[In(C$_5$H$_8$NO$_2$)(H$_2$O)$_4$]²⁺ dissolved in water, octahedral, singlet, ligand bound by 1 amine N and 1 carboxyl O; ligand, in any protonation state: L-prolinate | ωB97M-V/SMD//B3LYP-D4 with no outer waters | In–ligand Wiberg bond order (carboxyl O donor) 0.40 | In–N(amine) Wiberg bond index 0.39 | lowest In–OH2 Wiberg bond index 0.30 | WBI_max(In–OH₂) 0.32